First-principles data

TaNb (space group Pm3̄m, No. 221) was studied in r2SCAN+rVV10 (remark: doubtful: it includes the strain energy of another functional's geometry), where its energy of mixing from Ta and Nb in the Im-3m structure equals 2.397 meV/atom.
Within r²SCAN, TaNb₃ (space group Fm3̄m, No. 225) (remark: doubtful: it includes the strain energy of another functional's geometry) is found to have an energy of mixing from Ta and Nb in the Im-3m structure of -0.851 meV/atom.